Calculations on C on Si's site near the interface of Al2O3 on 4H-SiC(0001) (0.6 Å into the 4H-SiC from interface 2, the C face, (000-1), of 4H-SiC against Al2O3, at a site bonded to 4 C) with r²SCAN (remark: one site in one model; includes a wider rearrangement of the stack; not converged with the cell's size; the same calculation in HSE06 missed its lab check) yield an effective correlation energy U (charge -1) of 1.86 eV.

With r²SCAN, we obtain for Ti_i in amorphous Pd80Si20 (initial guess: largest voids, structure relaxed, mean across sites) (remark: not checked against measurements; a learned potential made the glass) a solution energy (against bulk Ti) of -1.14 eV.

Calculations on the O atom (of those within 4 Å) whose 1s level changes most at an O vacancy holding one H (charge -1; with two electrons trapped on metals) in amorphous 5:1:6 indium-gallium-zinc oxide with LAK ΔSCF on r²SCAN geometries (remark: not checked against measurements; a learned potential made the glass; without the cell's charged background, about 0.2 eV higher per unit of positive charge; most sites may ionize in a larger cell; some sites aren't minima in HSE06; some sites include a lasting rearrangement of the glass; most sites are probably less stable than at charge +1) yield a core-level O 1s binding-energy shift (relative to its element's mean in the defect-free film, mean over 28 sites) of -0.32 eV, a core-level O 1s binding-energy shift (relative to its element's mean in the defect-free film, lowest of 28 sites) of -1.40 eV and a core-level O 1s binding-energy shift (relative to its element's mean in the defect-free film, highest of 28 sites) of 0.76 eV.

With rev-vdW-DF2, we obtain for an ordered monolayer of the sulfonic acid C18H38O3S (R-SO3H → RSO3* + ½ H2, R = octadecyl) on unmodified tantalum (110) (remark: not checked against measurements; a small difference, which magnifies errors) a reaction energy per added molecule (on going from 3.72 to 4.35 per nm², negative if favourable) of -3.7 eV and a reaction energy per added molecule (on going from 4.35 to 5.21 per nm², negative if favourable) of -3.6 eV.

With HSE06, we obtain for •Si≡(Ge,O,Si) dangling bond near the interface of the HfO2/SiO2/Si0.5Ge0.5(001) stack with the Si0.5Ge0.5 strained to Si (0.4 Å into the Si0.5Ge0.5 from interface 4, the lower (001) face of Si0.5Ge0.5 against SiO2, total charge 0, reaction: Si-H + H′2 → Si-H′ + HH′) (remark: one path at one site in one model; this method missed its lab check) an energy of the initial state relative to the neutral passivated site alone and H2 in the gas of -0.10 eV and an energy of the transition state relative to the neutral passivated site alone and H2 in the gas of 2.21 eV.

Calculations on Si2H6* → 2 SiH3* on O-precovered Ru(10-15) (8.9 O/nm²) (periodic surface cell of 1.35 square nanometres) with optB88-vdW//rev-vdW-DF2 (remark: the same calculation in rev-vdW-DF2 missed its lab check on clean surfaces' barriers; it may split as it lands; the layer rearranges into a higher form than its reference, and a lower one may exist; the search may have missed a lower arrangement of the layer) yield an activation barrier from the adsorbed reactant of 0.57 eV.

With LAK on r²SCAN geometries, we obtain for an H atom (of a hydroxyl; nearest O at 0.983 and 1.78 Å; its O has In at 2.27 Å (which has 6 O), In at 2.31 Å (4 O), In at 2.32 Å (6 O)) at interstitial H (charge -1; as a hydroxyl; nearest metals Zn at 2.4 Å, In at 2.6 Å, In at 2.7 Å, Zn at 2.8 Å and In at 2.9 Å) in a-InZnO (In:Zn = 2:1) (remark: such values missed their lab check, which had only other elements; a learned potential made the glass; it may ionize in a larger cell; metals trap two of the electrons, and in HSE06 such forms are almost never as stable as charge +1; includes a lasting rearrangement of the glass) a quadrupole coupling C_Q of ²H of 0.236 MHz and a field-gradient asymmetry η of 0.06.

With HSE06, we obtain for Ir on Hf's site in monoclinic HfO2 in P21/c a lowest stable charge of -5 e.

With LAK on r²SCAN geometries, we obtain for Se-substituted GaAlAs2 (P-4m2, 3.12% of As atoms replaced, dopant density 6.8×10²⁰ cm⁻³) (ordered alloy phase, periodic dopants in the neutral charge state, undoped r2SCAN lattice vectors, spin-orbit effects omitted) (remark: not checked against measurements) a number of free electrons per dopant of 1.

Calculations on a vacuum-separated HfO2 (-111) slab containing 6 cation layers and constructed from the monoclinic structure (space group P21/c) (2 H2O adsorbed per face, 2 Y for Hf and 1 O vacancy per 44 Å² cell, dopants in the middle layers) with LDA on r²SCAN+rVV10 geometries (remark: not checked against measurements; sensitive to the arrangement of H) yield a magnitude of the change on doping in the vacuum-level step of 0.44 eV.

Calculations on a C substitutional on B (C_B) in h-boron nitride in P6_3/mmc (overall spin moment 1 μB when the defect charge is 0, 0 μB when it is -1) with r²SCAN + one-dimensional multiphonon theory with HSE06 coupling (remark: such values missed their lab check badly, and real capture can be far faster) yield a direct multiphonon capture cross-section at 300 K (electron capture at charge 0) of 1e-16 cm².

With r²SCAN+rVV10, we obtain for Cd-substituted γ-InSe (R3m, 3.12% Cd on the In site, 5.3×10²⁰ cm⁻³) (bulk layered crystal, periodic array of neutral dopants, site beside 3 Se and 1 In (in its layer's lower half, along z), at the undoped r2SCAN+rVV10 lattice, site symmetry 3m) (remark: not checked against measurements; another form is close in energy, and other methods may prefer it) a mean nearest-neighbor distance of Cd of 2.685 Å, a shortest nearest-neighbor distance of Cd of 2.663 Å, a longest nearest-neighbor distance of Cd of 2.753 Å, a displacement of Cd from the lattice site of 0.09 Å, a mean nearest-neighbor distance of the replaced atom in the undoped host of 2.680 Å and a mean linear lattice strain if the cell were freed of -0.182 %.

With LAK on r²SCAN geometries, we obtain for an O atom (bonded to 3 Ga; 3.33 Å from the defect) at interstitial H (charge +1; as a hydroxyl; nearest metals Ga at 2.5 Å, Ga at 2.6 Å, In at 2.8 Å, Ga at 2.8 Å and In at 2.9 Å) in a-InGaO (In:Ga = 1:5) (remark: such values missed their lab check; a learned potential made the glass) a quadrupole coupling C_Q of ¹⁷O of 5.28 MHz.

With r²SCAN, we obtain for Er on Ge's site in zinc-blende GeSi (ordered model, charge +1, Er relaxed off the site) a distance from Er to Si (the 2 nearest Si among the neighbors of Er and of its starting site) of 2.67 Å and a distance from Er to Si (the 3rd to 4th nearest Si among the neighbors of Er and of its starting site) of 2.82 Å.

Calculations on a neutral Se atom on Ge's site in clean Ge(111)-2×2 adatom surface (1.66 nm² simulation cell) with RPBE//r²SCAN+rVV10 (remark: r2SCAN+rVV10 missed its lab check; the dopant has lost some of that site's bonds) yield a segregation energy from the sixth atomic layer to an adatom's place (negative if favourable) of -1.68 eV and a segregation energy from the sixth atomic layer to the second atomic layer (negative if favourable) of -1.46 eV.

With LAK on r²SCAN geometries, we obtain for an O atom (bonded to 4 In; 2.66 Å from the defect) (the higher in coupling of 2 such) at an O vacancy with one H 3.1 Å away (charge -1; as H on metal; the missing O was bonded to 4 In; the metals nearest to the vacant site are In at 1.7 Å, In at 1.9 Å, In at 2.2 Å, In at 3.1 Å and In at 3.7 Å) in amorphous In-Ga-Zn oxide (In:Ga:Zn = 10:1:1) (remark: such values missed their lab check; a learned potential made the glass; it may ionize in a larger cell; metals trap two of the electrons, and in HSE06 such forms are almost never as stable as charge +1) a quadrupole coupling C_Q of ¹⁷O of 2.48 MHz.

With r²SCAN with semicore states, we obtain for a Ga atom (bonded to 4 O at 1.86 to 1.91 Å) in a-InGaO (In:Ga = 1:2) (melt-quench model no. 7, without defects) (remark: such values missed their lab check; a learned potential made the glass; the sign means little, as η is near 1) a quadrupole coupling C_Q of ⁷¹Ga of 17.7 MHz.

With r²SCAN on HSE06 geometries, we obtain for a La substitutional on Hf paired with an O vacancy (La_Hf–V_O) in hafnium silicate (HfSiO4) in I4_1/amd (charge -2, spin 1/2, about Cs symmetry, nucleus: O with 1 Si at 1.60 Å, 1 Hf at 2.06 Å and 1 La at 2.62 Å, 4.63 Å from the atom with the most spin) a quadrupole coupling eQVzz/h of ¹⁷O of -3.37 MHz and a net spin on the atom (in its Voronoi cell) of 0.006 electrons.

Calculations on beryllium-doped ZnO, hexagonal BN-like polymorph with planarity enforced, 8.33% cation-site doping (in-plane cell vectors of the wurtzite phase's (0001) plane scaled by +2% biaxial strain, one special quasi-random Zn44Be4O48 cell) with HSE06 on r²SCAN+rVV10 geometries (remark: not checked against measurements) yield an energy relative to the wurtzite film of 188.6 meV per formula unit.

With r²SCAN, we obtain for an As dangling bond (backed by two Ga and one Al) with S in place of the As near the interface of Al2O3 on As-terminated GaAs(001) (site in GaAs, distance to interface 2 = 1.0 Å, lower (001) face with As termination, next to Al2O3) (remark: one site in one model; not checked against measurements) a passivation reaction energy (negative if exothermic) exchanging atoms with orthorhombic S8 and grey As (Fermi level at mid-gap of GaAs) of -0.87 eV.

Calculations on the reaction H* + H* → H2(g) (recombinative desorption) at two bonded surface atoms (Ga-H and N-H) on otherwise clean GaN(10-10) at ε∥ = −1.5% (1.28 nm² simulation cell) with transition-state theory on rev-vdW-DF2//r²SCAN+rVV10 (remark: r2SCAN+rVV10 missed its lab check on barriers) yield a log10 of the rate constant of crossing the barrier in s⁻¹ (700 °C) of 1.4, a log10 of the rate constant of crossing the barrier in s⁻¹ (900 °C) of 3.5 and a log10 of the rate constant of crossing the barrier in s⁻¹ (1100 °C) of 4.9.

Calculations on a Cd substitutional on Al (Cd_Al) in niobium trialuminide (NbAl3) in I4/mmm (most stable of the symmetry-inequivalent sites, chemical-potential limits from the pure elements or the onset of spontaneous vacancies, other compounds neglected) with RPBE on r²SCAN geometries (remark: not checked against measurements) yield a solution energy (Nb-rich, Cd from bulk Cd) of 0.67 eV and a solution energy (Al-rich, Cd from bulk Cd) of 1.23 eV.

Calculations on a vanadium substitutional on Si in β-silicon nitride (charge -2, spin 3/2, about Cs symmetry, nucleus: Si with 4 N at 1.64 to 1.75 Å, 3.14 Å from the atom with the most spin) with r²SCAN on HSE06 geometries (remark: the isotropic part lacks core polarization) yield an isotropic ²⁹Si hyperfine coupling a of -7.86 MHz and an axial ²⁹Si hyperfine coupling b (A∥ = a + 2b) of 0.51 MHz.

With r²SCAN+rVV10, we obtain for P21/c HfO2 with 6.25% of the cations replaced by Na, charge-balanced by O vacancies at 4.69% site concentration (fully relaxed, single Hf30Na2O61 SQS) (remark: not checked against measurements) a shortest edge of the pseudocubic cell of 5.108 Å, a middle edge of the pseudocubic cell of 5.171 Å and a longest edge of the pseudocubic cell of 5.287 Å.

Calculations on a Zr atom (in Cl2Zr; bonded to 2 Cl, and to 3 O of the surface) of the adsorbed product of the step O-H* + O-ZrCl3* → (O)2ZrCl2* + HCl (earlier: ZrCl4 binds at O-H and loses Cl as HCl) on OH-terminated amorphous InGaZnO4 (6.9 OH nm⁻²) (adsorbed at an areal density of 0.86/nm²) with r²SCAN+rVV10 (remark: one small patch, and a learned potential made the glass; the surface is metastable, as it has a lower form; the product may have lower forms) yield a shortest bond length Zr-Cl of 2.38 Å, a longest bond length Zr-Cl of 2.58 Å, a shortest bond length Zr-O (to the surface) of 1.88 Å, a longest bond length Zr-O (to the surface) of 2.43 Å and a height above the adsorbate-free surface's top heavy atom of 0.4 Å.

Calculations on an O atom (bonded to 1 In, 2 Ga and 1 Zn at 1.83 to 2.40 Å) in amorphous In-Ga-Zn oxide (In:Ga:Zn = 2:1:3) (defect-free, quenched sample 6) with r²SCAN with semicore states (remark: such values missed their lab check; a learned potential made the glass) yield a quadrupole coupling C_Q of ¹⁷O of 3.21 MHz.

With r²SCAN+rVV10 on rescaled r²SCAN geometries, we obtain for the bound S–vacancy pair, with the vacancy on the Ti site, in titanium carbide (TiC) in Fm-3m (V_Ti-trapped S, 5 Ti/6 C coordination, host C relaxed away from lattice sites, V_Ti formation counted, S delivered by H2S with H2 evolved, pure Ti reference) (remark: not checked against measurements) a solution energy (without zero-point energy) of 6.02 eV and a solution energy (with zero-point energy from r2SCAN) of 5.96 eV.

With LDA on r²SCAN+rVV10 geometries, we obtain for an orthorhombic (Pca2_1) ZrO2(111) ferroelectric capacitor with Ru(0001) electrodes at zero bias (abrupt-interface single-domain slab with 10 cation planes, film lattice imposed in plane on hcp Ru, zero of polarization at cubic fluorite) (remark: the same calculation in HSE06 missed its lab check) an electron barrier (interface that the polarization points away from) of 1.34 eV, an electron barrier (interface that the polarization points toward) of 1.56 eV, a hole barrier (interface that the polarization points away from) of 2.44 eV and a hole barrier (interface that the polarization points toward) of 2.22 eV.

With rev-vdW-DF2, we obtain for the elementary step CH3OH* → CH3* + OH* on Mo(110) at an O precoverage of 8.0 nm⁻² (periodic surface cell of 1.12 square nanometres) (remark: not checked against measurements) a reaction energy (each species adsorbed separately) of -1.27 eV.

Calculations on the reaction Co(CO)2* → Co(CO)* + CO* on the Al/Co termination of CoAl(110) precovered by CO at 6.6 per nm² (periodic surface cell of 0.91 square nanometres) with harmonic transition-state theory on rev-vdW-DF2 (remark: this method missed its lab check on clean surfaces' barriers; the program warned about an electronic state; the layer rearranges into a higher form than its reference, and a lower one may exist) yield a log10 of the forward rate constant in s⁻¹ (200 °C) of 4.1, a log10 of the forward rate constant in s⁻¹ (300 °C) of 5.8 and a log10 of the forward rate constant in s⁻¹ (400 °C) of 6.9.

With r²SCAN on HSE06 geometries, we obtain for Hf on Al's site in θ-Al2O3 in C2/m (charge 0, spin 1/2, on the Al site with 6 O at a mean 1.93 Å, about Cs symmetry, nucleus: Al with 6 O at 1.84 to 2.00 Å, 4.39 Å from the atom with the most spin) (remark: the isotropic part lacks core polarization) an isotropic ²⁷Al hyperfine coupling a of 35.9 MHz and an axial ²⁷Al hyperfine coupling b (A∥ = a + 2b) of 1.50 MHz.

Calculations on a freestanding 0.81 nm (101) film of HfAl3 in I4/mmm (D0₂₂ structure, 9 atomic layers, Al-terminated on both faces with the cut 0.90 Å above the next Al layer) with RPBE on rescaled r²SCAN geometries (remark: this method missed its lab check on elements' work functions; partly reconstructed from the ideal cut) yield a work function of 4.00 eV.